MnFePt₃ in C2/c by DFT-r2SCAN -> largest on-site spin moment (sphere-integrated) 3.94 μ_B
NbV₄Mn₅ in P4/mmm by DFT-r2SCAN -> largest on-site spin moment (sphere-integrated) 2.97 μ_B
Ce₂AlGe₆ in C2/m by DFT-r2SCAN -> largest on-site spin moment (sphere-integrated) 0.98 μ_B, ΔE (lowest non-altermagnetic order minus lowest altermagnetic order) -0.6 meV per magnetic atom
Zr3V2Ga3 in P63/mcm by DFT-r2SCAN -> largest on-site spin moment (sphere-integrated) 1.68 μ_B, ΔE (lowest non-altermagnetic order minus lowest altermagnetic order) -33 meV per magnetic atom